formula & case & functional & remark & result \\
\hline
α-cristobalite SiO$_{2}$(101) with a single-silanol density of 4.9 nm⁻² & band of the antisymmetric deformation of CH3 bonded to O (6 modes per cell) at the reacting site after the step O-H* + Si(nPr)(OMe)3 → O-Si(OMe)3* + C3H8, 1.6 nm² cell & DFT-PBEsol & not checked against measurements; the product may have lower forms; rough, from few k-points & per-cell infrared absorption intensity summed over x and y in the surface plane 49 km/mol \\
β-Si3N4(10-10) with 4.5 NH2 and 4.5 NH per nm² & band of the antisymmetric N-H stretch of weakly hydrogen-bonded NH2 bonded to Si (one mode per cell) at the reacting site after the step N-H* + Hf(NMe2)4 → N-Hf(NMe2)3* + HNMe2, 1.3 nm² cell & r2SCAN+rVV10 & not checked against measurements; the product may have lower forms & out-of-plane IR intensity per cell 0.5 km/mol \\
Si(100)-(2×1) surface made up of H–Si–Si–NH$_{2}$ dimers with all NH$_{2}$ groups on one side of the row & band of the Si-H stretch of SiH bonded to three Si (one mode per cell) at the reacting site before the step N-H* + Hf(NEtMe)4 → N-Hf(NEtMe)3* + HNEtMe, 1.2 nm² cell & r2SCAN+rVV10 & not checked against measurements & out-of-plane IR intensity per cell 22 km/mol \\
amorphous InGaZnO$_{4}$ surface carrying 6.9 × 10¹⁴ OH/cm² & band of the bend of OH bonded to Ga and In (mixed with the bend of OH bonded to two Zn; the 4th highest in wavenumber of 4 such; 2 modes per cell) at the reacting site before the step O-SiH2(NEt2)* + H2O → O-SiH2(OH)* + HNEt2 (earlier: SiH2(NEt2)2 binds at O-H and loses NEt2 as HNEt2), 1.2 nm² cell & r2SCAN+rVV10 & not checked against measurements; one small patch, and a learned potential made the glass & out-of-plane IR intensity per cell 25 km/mol \\
clean Ir(111) surface & band of the bend of CH bonded to two C and Co (mixed with the C-C stretch of CH bonded to two C and Co; the 4th highest in wavenumber of 6 such; 2 modes per cell) at the reacting site after the step CoCp(CO)2 → Co(C5H5)(CO)* + CO*, 1.0 nm² cell & DFT-PBEsol & not checked against measurements; the product may have lower forms & out-of-plane IR intensity per cell 0.5 km/mol \\
clean Ru(0001) surface & band of the antisymmetric Ru-O stretch of O bonded to three Ru (2 modes per cell) at the reacting site after the step OMe* → O* + CH3* (earlier: OMe is adsorbed alone), 1.0 nm² cell & rev-vdW-DF2 & not checked against measurements; the product may have lower forms & out-of-plane IR intensity per cell 0.0 km/mol \\